MgMn(CO$_{3}$)$_{2}$ in #148; r2SCAN+U; mean electron mass 1.80 m_e
Rb$_{3}$Cd$_{2}$Br$_{3}$Cl$_{4}$ in #71; r2SCAN+rVV10; mean electron mass 0.45 m_e
ScZn$_{3}$P$_{3}$ in #194; r2SCAN; mean electron mass 0.73 m_e
BaMn(CO$_{3}$)F$_{2}$ in #176; r2SCAN+U; mean electron mass 3.50 m_e